Computed values

Task: estimate the r2SCAN meta-GGA result for the 84 O atoms in amorphous In-Ga-Zn oxide (In:Ga:Zn = 1:3:6) (defect-free, quenched sample 6) (remark: not checked against measurements; a learned potential made the glass).
Answer: standard deviation over atoms of the initial-state O 1s shift 0.38 eV, lowest initial-state O 1s binding-energy shift (relative to their mean) -0.65 eV and highest initial-state O 1s binding-energy shift (relative to their mean) 1.05 eV

Task: estimate the r2SCAN meta-GGA result for the 96 O atoms in amorphous gallium-zinc oxide (2:1 Ga:Zn) (melt-quench model no. 6, without defects) (remark: not checked against measurements; a learned potential made the glass).
Answer: standard deviation over atoms of the initial-state O 1s shift 0.35 eV, lowest initial-state O 1s binding-energy shift (relative to their mean) -0.95 eV and highest initial-state O 1s binding-energy shift (relative to their mean) 0.83 eV